DFT results

crystal	case	theory	remark	gain of s electrons in the atom's sphere (relative to the same atom without the defect)
amorphous In-Ga-Zn oxide (In:Ga:Zn = 3:1:2)	In atom (with a share of the trapped electrons; neighbours O at 2.18, 2.21, 2.27, 2.29 and 2.33 Å; nearest metal In at 2.88 Å; 3.69 Å from the defect) at interstitial H (charge -1; as a hydroxyl; nearest metals Zn at 2.3 Å, Zn at 2.5 Å, In at 2.8 Å, In at 2.8 Å and Zn at 2.9 Å)	DFT (r2SCAN)	a learned potential made the glass; it may ionize in a larger cell; metals trap two of the electrons, and in HSE06 such forms are almost never as stable as charge +1	0.10
amorphous form of Ga₂O₃	Ga atom (with a share of the trapped electrons; neighbours O at 1.95, 1.97 and 1.98 Å; nearest metal Ga at 2.46 Å; 2.45 Å from the defect) at an O vacancy holding one H (charge -1; as H on metal; the missing O was bonded to 3 Ga; nearest metals Ga at 1.7 Å, Ga at 1.8 Å, Ga at 2.5 Å, Ga at 3.0 Å and Ga at 3.7 Å)	DFT (r2SCAN)	a learned potential made the glass; metals trap two of the electrons, and in HSE06 such forms are almost never as stable as charge +1	0.10
amorphous mixed oxide of indium, gallium and zinc in the atomic proportions 2:1:1	Ga atom (with a share of the trapped electrons; neighbours O at 1.88, 1.92 and 1.98 Å; nearest metal In at 2.69 Å; 1.51 Å from the defect) at an O vacancy (charge 0; the missing O was bonded to 1 In, 1 Ga and 1 Zn; nearest metals Ga at 1.5 Å, In at 1.9 Å, Zn at 2.5 Å, Ga at 3.4 Å and Zn at 3.5 Å)	DFT (r2SCAN)	a learned potential made the glass	0.10
low-density non-crystalline InGaZnO₄ (mass density 5.24 g/cm³)	Ga atom (with a share of the trapped electrons; neighbours O at 1.85, 1.91 and 1.93 Å; nearest metal In at 2.60 Å; 2.54 Å from the defect) at interstitial H (charge -1; as a hydroxyl; nearest metals Ga at 2.5 Å, In at 2.6 Å, In at 2.8 Å, In at 2.8 Å and In at 3.1 Å)	DFT (r2SCAN)	a learned potential made the glass; metals trap two of the electrons, and in HSE06 such forms are almost never as stable as charge +1	0.08
amorphous indium-zinc oxide (1:3 In:Zn)	In atom (with a share of the trapped electrons; neighbours O at 2.13, 2.25, 2.25 and 2.27 Å; nearest metal Zn at 2.70 Å; 4.24 Å from the defect) at interstitial H (charge -1; as a hydroxyl; nearest metals Zn at 2.2 Å, Zn at 2.3 Å, In at 2.5 Å, In at 2.6 Å and In at 2.6 Å)	DFT (r2SCAN)	a learned potential made the glass; it may ionize in a larger cell; metals trap two of the electrons, and in HSE06 such forms are almost never as stable as charge +1; includes a lasting rearrangement of the glass	0.11
amorphous mixed oxide of indium, gallium and zinc in the atomic proportions 1:1:2	Ga atom (with a share of the trapped electrons; neighbours O at 1.90, 1.93 and 2.06 Å; nearest metal Zn at 2.67 Å; 3.5 Å from the defect) at an O vacancy holding one H (charge -1; as H on metal; the missing O was bonded to 2 Ga and 1 Zn; nearest metals Ga at 1.6 Å, Zn at 2.0 Å, In at 3.0 Å, Zn at 3.2 Å and Zn at 3.4 Å)	DFT (r2SCAN)	a learned potential made the glass; it may ionize in a larger cell; metals trap two of the electrons, and in HSE06 such forms are almost never as stable as charge +1; includes a lasting rearrangement of the glass	0.23
amorphous indium-gallium oxide (1:1 In:Ga)	In atom (with a share of the trapped electrons; neighbours O at 2.09, 2.11, 2.11 and 2.13 Å; nearest metal In at 2.83 Å; 2.08 Å from the defect) at an O vacancy holding one H (charge -1; as H on metal; the missing O was bonded to 2 In and 1 Ga; nearest metals In at 1.8 Å, In at 2.1 Å, Ga at 2.1 Å, In at 3.7 Å and Ga at 3.7 Å)	DFT (r2SCAN)	a learned potential made the glass; metals trap two of the electrons, and in HSE06 such forms are almost never as stable as charge +1	0.05
amorphous mixed oxide of indium, gallium and zinc in the atomic proportions 3:1:1	In atom (with a share of the trapped electrons; neighbours O at 2.16, 2.17, 2.23 and 2.28 Å; nearest metal In at 2.88 Å; 1.66 Å from the defect) at an O vacancy (charge 0; the missing O was bonded to 3 In; nearest metals In at 1.7 Å, In at 1.8 Å, In at 2.2 Å, In at 3.2 Å and Ga at 3.6 Å)	DFT (r2SCAN)	a learned potential made the glass	0.12